Simulation summary

According to RPBE//rev-vdW-DF2, the surface reaction CH3CHC(C)O(ads) + O(ads) → CH2CHC(C)O(ads) + OH(ads) on Mo(321) (remark: not checked against measurements) has a ΔE_rxn (species adsorbed separately) of -0.10 eV.

At the transition-state theory on HSE06-D3(BJ)//r2SCAN+rVV10 with a ωB97M-V cluster correction level, the etch step (*O)SiF3 + HCl(g) → *OH + SiClF3(g) (HCl breaking the last Si-O back bond; once the site has reacted with 2 HF) on (101) face of low cristobalite (SiO2) bearing 4.9 F atoms per nm² (periodic slab with a lateral area of 1.63 nm²) (remark: r2SCAN+rVV10 missed its lab check on barriers) shows a log10 of the reaction rate per free site in s⁻¹ from the gas phase at 1 Torr and 25 °C of -17.8, a log10 of the reaction rate per free site in s⁻¹ from the gas phase at 1 Torr and 250 °C of -9.4, a log10 of the reaction rate per free site in s⁻¹ from the gas phase at 1 Torr and 600 °C of -4.9, a log10 of the rate constant in s⁻¹ for reaction from the adsorbed state at 25 °C of -11.9 and a log10 of the rate constant in s⁻¹ for reaction from the adsorbed state at 250 °C of -2.1.

According to PBEsol on r2SCAN+rVV10 geometries, an anatase-based superlattice with TiO2 and GeO2 layers parallel to the (100) plane (1 and 1 cation planes in turn, stress-free, space group P21/m, the ideal anatase cell's axes) (remark: this method missed its lab check) has a high-frequency dielectric constant along a of 5.34, a high-frequency dielectric constant along b of 5.40 and an ε^∞_cc of 5.14.

At the rev-vdW-DF2//r2SCAN+rVV10 level, the reaction RuO4 → RuO2* + O* + O* (in which further bonds part too) on bare (100) face of TiN (lateral cell area: 1.16 nm²) (remark: r2SCAN+rVV10 missed its lab check on barriers; a higher saddle may lie on the way; other bonds change too) shows an ETS relative to the separated reactants of -5.62 eV.